At the r²SCAN level, Hf2MnNi9 (P4/mmm) shows a local magnetic moment on Hf of -0.04 Bohr magnetons and a local magnetic moment on Mn of 3.71 Bohr magnetons.

According to r²SCAN, TaO(AsO4) (Pnma) has a mean Ta Bader volume of 9.0 Å^3, a mean As Bader volume of 7.6 Å^3 and a mean O Bader volume of 16.9 Å^3.

At the r²SCAN level, HfZrCr4 (F222) shows a single-crystal elastic constant C11 of 148 GPa, a single-crystal elastic constant C12 of 49.0 GPa, a single-crystal elastic constant C13 of 21.0 GPa, a single-crystal elastic constant C22 of 152 GPa, a single-crystal elastic constant C23 of 18.7 GPa and a single-crystal elastic constant C33 of 154 GPa.

At the r²SCAN level, scandium zirconium copper telluride (Sc<sub>3</sub>Zr<sub>3</sub>CuTe<sub>2</sub>) (P-62m) shows an electronic DOS at the Fermi energy of 0.62 per eV per atom.

According to r²SCAN, intermetallic LaCuGa<sub>6</sub> (P4/mmm) has an interband contribution to ε<sub>2</sub> at 0.5 eV of 128, an interband contribution to ε<sub>2</sub> at 0.75 eV of 59, an interband contribution to ε<sub>2</sub> at 1 eV of 39, an interband contribution to ε<sub>2</sub> at 1.25 eV of 30, an interband contribution to ε<sub>2</sub> at 1.5 eV of 27 and an interband contribution to ε<sub>2</sub> at 2 eV of 24.

According to r2SCAN+rVV10, cadmium beryllium bromide (Cd<sub>2</sub>BeBr<sub>6</sub>) (C2/c) has a NN Be–Br separation of 2.19 Å and a NN Cd–Br separation of 2.59 Å.

According to r²SCAN, intermetallic Ti<sub>5</sub>Ru<sub>6</sub>Al (Immm) has a single-crystal elastic constant C44 of 98.2 GPa, a single-crystal elastic constant C55 of 155 GPa and a single-crystal elastic constant C66 of 98.2 GPa.

At the r²SCAN level, Cs<sub>2</sub>Al<sub>2</sub>Sb<sub>2</sub>O<sub>7</sub> (P-3m1) shows a V<sub>zz</sub>(Cs) of 4.06 ×10²¹ V/m², a cesium electric field gradient (EFG) asymmetry parameter of 0.00, a magnitude of the Cs quadrupole coupling constant of 0.337 MHz, a highest zero-field quadrupole resonance frequency of the Cs nuclei of 0.072 MHz, a V<sub>zz</sub>(Al) of -0.94 ×10²¹ V/m² and an aluminum electric field gradient (EFG) asymmetry parameter of 0.00.

At the r²SCAN level, Ba<sub>6</sub>Tc<sub>2</sub>ON<sub>6</sub> (R-3) shows a V<sub>zz</sub>(N) of 5.72 ×10²¹ V/m², a nitrogen electric field gradient (EFG) asymmetry parameter of 0.20, a magnitude of the N quadrupole coupling constant of 2.83 MHz and a highest zero-field quadrupole resonance frequency of the N nuclei of 2.26 MHz.

At the r²SCAN level, hafnium zirconium nitride (Hf<sub>4</sub>ZrN<sub>6</sub>) (Cmcm) shows an electronic DOS at the Fermi energy of 0.23 per eV per atom.

At the r²SCAN level, intermetallic CaRhSn<sub>5</sub> (P4/mmm) shows a ΔE<sub>f</sub> of -0.3 eV per atom.

According to r²SCAN, YAgAuZn (F-43m) has an Y 4d partial density of states at the Fermi level per eV per Y atom of 1.22, an Ag 4d partial density of states at the Fermi level per eV per Ag atom of 0.061, an Au 5d partial density of states at the Fermi level per eV per Au atom of 0.083 and a Zn 3d partial density of states at the Fermi level per eV per Zn atom of 0.007.

At the r²SCAN level, intermetallic La<sub>5</sub>RuAg (C2/c) shows a calculated band-gap energy of 0.0 eV.

At the r²SCAN level, intermetallic YMg<sub>4</sub>Cu<sub>2</sub> (P4<sub>2</sub>/mnm) shows an unscreened free-carrier plasma energy ħω_p of 5.00 eV, a lowest of the three principal unscreened plasma energies of 4.82 eV, a lowest plasmon excitation energy of 11.42 eV, a Q<sub>LSP</sub> (−ε′/ε″) at 633 nm of 1.2, a total solar absorptance of an opaque surface of 27 % and a luminous transmittance of a 10 nm thick film of 32 %.

At the r²SCAN level, zirconium platinum aluminum silicide (Zr<sub>3</sub>PtAl<sub>3</sub>Si<sub>2</sub>) (P-62m) shows a ρλ along the worst axis of 23.3 ×10⁻¹⁶ Ω m² and a degree of spin polarization of the current of -5 %.

According to r²SCAN, CaB<sub>2</sub>C<sub>2</sub> (I4/mcm) has a basal-plane hole effective mass of 0.45 mₑ and a c-axis hole effective mass of 0.85 mₑ.